DFT results

| formula | theory | energy change ΔE of the diffusion jump [eV] |
|---|---|---|
| O-Si⁴⁺-O pathway for silicon migration around site 19 in glassy SiO2 (model B, θ(Si-O-Si) = 127° and 144°) | HSE06 (VASP, on a learned potential's structure) | -3.69 |
| sulfur diffusion step across site 2 (Si–O–Si = 117°) of amorphous SiO2 network model B at a strain of -2.1% and a charge of -1, following Si(IV)–O–Al with Al substituted for Si(IV) | r2SCAN (CP2K, relaxed, arrangements: 3, cutoff ry: 1600, force limit: 0.015) | -0.150 |
| As hopping along Si¹⁺-Si¹⁺-O at a Si(110)/SiO2 interface, model A (entry 29: Si-Si 2.38 Å, Si-O-Si 143°) at -1.2% strain | r2SCAN (VASP, relaxed, arrangements: 3) | 0.800 |
| single boron migration step along Si(2+)-O-Si(3+) at the interface between (001) Si and SiO2 with -1.2% applied strain (model B, across site 19, bridge angle 148°) | PET-MAD (a learned potential) | 0.530 |